Computed values

RPBE on rescaled r²SCAN geometries gives a free-standing 1.87 nm thick (01-11) film of Ta2N in P-3m1 (24 atomic layers, both faces Ta-terminated and cut 0.18 Å above the next N layer, 300 K, current along [2-1-10]) (remark: not checked against measurements) a conductance per unit width in the ballistic limit of 14.7 G₀/nm, an area-specific ballistic conductance G_bal/A of 0.605 ×10¹⁵ S/m², a ballistic conductance per area normalized to the bulk value of 0.890 and a conductivity normalised by its bulk value at the same constant τ of 0.593.

RPBE on rescaled r²SCAN geometries gives an isolated 2.94 nm thick (110) slab of tetragonal MoSi2 in I4/mmm (13 atomic planes, ordered array of 5.6 N adatoms per nm² on the upper surface, at 300 K, current flow in the [1-1-1] direction) (remark: not checked against measurements) a ballistic conductance per width G/W at -0.2 eV relative to the Fermi level of 5.77 G₀/nm, a ballistic conductance per width G/W at -0.1 eV relative to the Fermi level of 5.64 G₀/nm, a ballistic conductance per width G/W at +0.1 eV relative to the Fermi level of 7.93 G₀/nm and a ballistic conductance per width G/W at +0.2 eV relative to the Fermi level of 8.15 G₀/nm.

r2SCAN gives an isolated 0.71 nm thick (111) slab of cubic Au in Fm-3m (3 atomic planes, ordered array of 6.8 Cl adatoms per nm² on the upper surface, at 300 K, current flow in the [10-1] direction) (remark: not checked against measurements; the adsorbed atoms are so close that they probably repel and overlap) a conductance per unit width in the ballistic limit of 6.00 G₀/nm, an area-specific ballistic conductance G_bal/A of 0.651 ×10¹⁵ S/m², a ballistic conductance per area normalized to the bulk value of 0.721, a conductivity normalised by its bulk value at the same constant τ of 0.462 and a ballistic conductance relative to the clean film along the same crystal direction of 0.673.

r2SCAN gives an isolated 0.8 nm thick (10-10) slab of trigonal Pt2Al3 in P-3m1 (7 atomic layers, Al-terminated on both sides, T = 300 K, transport along [0001]) (remark: not checked against measurements) a ballistic conductance per width G/W at -0.2 eV relative to the Fermi level of 2.47 G₀/nm, a ballistic conductance per width G/W at -0.1 eV relative to the Fermi level of 2.40 G₀/nm, a ballistic conductance per width G/W at +0.1 eV relative to the Fermi level of 2.29 G₀/nm and a ballistic conductance per width G/W at +0.2 eV relative to the Fermi level of 2.61 G₀/nm.

RPBE on rescaled r²SCAN geometries gives an isolated 3.1 nm thick (0001) slab of trigonal Pd2Al3 in P-3m1 ([1-100] transport at 300 K, 30 atomic layers, two Al-terminated surfaces with an as-cut outer Al–Pd interlayer distance of 1.02 Å) (remark: not checked against measurements) a conductance per unit width in the ballistic limit of 21.8 G₀/nm, an area-specific ballistic conductance G_bal/A of 0.539 ×10¹⁵ S/m², a ballistic conductance per area normalized to the bulk value of 0.963 and a conductivity normalised by its bulk value at the same constant τ of 0.893.

RPBE on rescaled r²SCAN geometries gives an isolated 3.96 nm thick (010) slab of orthorhombic ZrSi2 in Cmcm ([100] transport at 300 K, 26 atomic layers, two Si-terminated surfaces with an as-cut outer Si–Zr interlayer distance of 2.14 Å) (remark: not checked against measurements) a ballistic conductance per width G/W at -0.2 eV relative to the Fermi level of 17.2 G₀/nm, a ballistic conductance per width G/W at -0.1 eV relative to the Fermi level of 16.9 G₀/nm, a ballistic conductance per width G/W at +0.1 eV relative to the Fermi level of 18.9 G₀/nm and a ballistic conductance per width G/W at +0.2 eV relative to the Fermi level of 20.8 G₀/nm.

r2SCAN gives an isolated 1.45 nm thick (010) slab of orthorhombic TiSi in Pnma (conduction along [001] at 300 K, 8 atomic planes thick) (remark: not checked against measurements) a ballistic conductance per width G/W at -0.2 eV relative to the Fermi level of 4.38 G₀/nm, a ballistic conductance per width G/W at -0.1 eV relative to the Fermi level of 3.58 G₀/nm, a ballistic conductance per width G/W at +0.1 eV relative to the Fermi level of 5.66 G₀/nm and a ballistic conductance per width G/W at +0.2 eV relative to the Fermi level of 7.09 G₀/nm.

r2SCAN predicts that an isolated 1.77 nm thick (111) slab of cubic RuSi in Pm-3m (21 atomic layers, Si-terminated on both sides, T = 300 K, transport along [10-1]) (remark: not checked against measurements) has a ballistic conductance per width G/W at -0.1 eV relative to the Fermi level of 11.0 G₀/nm.

PBEsol on rescaled r²SCAN geometries predicts that an isolated 0.83 nm thick (110) slab of cubic PtAl2 in Fm-3m (conduction along [001] at 300 K, 4 atomic planes thick) (remark: not checked against measurements) has a ballistic conductance per width G/W at -0.2 eV relative to the Fermi level of 7.08 G₀/nm, a ballistic conductance per width G/W at -0.1 eV relative to the Fermi level of 7.38 G₀/nm, a ballistic conductance per width G/W at +0.1 eV relative to the Fermi level of 6.31 G₀/nm and a ballistic conductance per width G/W at +0.2 eV relative to the Fermi level of 7.22 G₀/nm.

RPBE on rescaled r²SCAN geometries predicts that an isolated 4.03 nm thick (110) slab of cubic OsAl in Pm-3m (conduction along [001] at 300 K, 19 atomic planes thick) (remark: not checked against measurements) has a ballistic conductance per width G/W at -0.2 eV relative to the Fermi level of 63.4 G₀/nm, a ballistic conductance per width G/W at -0.1 eV relative to the Fermi level of 60.4 G₀/nm, a ballistic conductance per width G/W at +0.1 eV relative to the Fermi level of 57.0 G₀/nm and a ballistic conductance per width G/W at +0.2 eV relative to the Fermi level of 53.0 G₀/nm.

PBEsol gives a free-standing 1.21 nm thick (100) film of Ni in Fm-3m (7 atomic layers, 300 K, current along [001]) (remark: not checked against measurements) a ballistic conductance per width G/W at -0.2 eV relative to the Fermi level of 25.7 G₀/nm, a ballistic conductance per width G/W at -0.1 eV relative to the Fermi level of 26.0 G₀/nm, a ballistic conductance per width G/W at +0.1 eV relative to the Fermi level of 24.4 G₀/nm and a ballistic conductance per width G/W at +0.2 eV relative to the Fermi level of 21.9 G₀/nm.

PBEsol on rescaled r²SCAN geometries gives an isolated 1.22 nm thick (100) slab of cubic PtAl in P2_13 (10 at. layers, each face Al/Pt-term. and cut 0.92 Å above next Al/Pt layer, ordered Cl(ads) on top face, 4.2 at./nm², T = 300 K, I ∥ higher-conductance in-plane <100>) (remark: not checked against measurements) a ballistic conductance per width G/W at -0.2 eV relative to the Fermi level of 5.37 G₀/nm, a ballistic conductance per width G/W at -0.1 eV relative to the Fermi level of 3.52 G₀/nm, a ballistic conductance per width G/W at +0.1 eV relative to the Fermi level of 4.74 G₀/nm and a ballistic conductance per width G/W at +0.2 eV relative to the Fermi level of 4.92 G₀/nm.

r2SCAN predicts that an isolated 1.06 nm thick (100) slab of cubic TiN in Fm-3m (5 atomic planes, ordered array of 5.6 F adatoms per nm² on the upper surface, at 300 K, current flow in the [011] direction) (remark: not checked against measurements) has a ballistic conductance per width G/W at -0.2 eV relative to the Fermi level of 13.0 G₀/nm, a ballistic conductance per width G/W at -0.1 eV relative to the Fermi level of 13.7 G₀/nm, a ballistic conductance per width G/W at +0.1 eV relative to the Fermi level of 16.1 G₀/nm and a ballistic conductance per width G/W at +0.2 eV relative to the Fermi level of 16.5 G₀/nm.

r2SCAN gives a free-standing 0.88 nm thick (100) film of TaN in Fm-3m (4 atomic layers, 300 K, current along [011]) (remark: not checked against measurements) a ballistic conductance per width G/W at -0.2 eV relative to the Fermi level of 16.5 G₀/nm, a ballistic conductance per width G/W at -0.1 eV relative to the Fermi level of 16.7 G₀/nm, a ballistic conductance per width G/W at +0.1 eV relative to the Fermi level of 17.0 G₀/nm and a ballistic conductance per width G/W at +0.2 eV relative to the Fermi level of 17.0 G₀/nm.

PBEsol + non-self-consistent spin-orbit coupling on rescaled r²SCAN geometries gives a free-standing 1.28 nm thick (0001) film of WC in P-6m2 (9 atomic layers, both faces W-terminated, with 6.8 N atoms/nm² adsorbed in an ordered layer on the top face, 300 K, current along [11-20]) (remark: not checked against measurements) a ballistic conductance per width G/W at -0.2 eV relative to the Fermi level of 8.10 G₀/nm, a ballistic conductance per width G/W at -0.1 eV relative to the Fermi level of 8.05 G₀/nm, a ballistic conductance per width G/W at +0.1 eV relative to the Fermi level of 6.85 G₀/nm and a ballistic conductance per width G/W at +0.2 eV relative to the Fermi level of 6.03 G₀/nm.

RPBE on rescaled r²SCAN geometries gives a free-standing 2.23 nm thick (0001) film of Re in P63/mmc (10 atomic layers, 300 K, current along [11-20]) (remark: not checked against measurements) a conductance per unit width in the ballistic limit of 30.0 G₀/nm, an area-specific ballistic conductance G_bal/A of 1.03 ×10¹⁵ S/m², a ballistic conductance per area normalized to the bulk value of 0.938 and a conductivity normalised by its bulk value at the same constant τ of 0.932.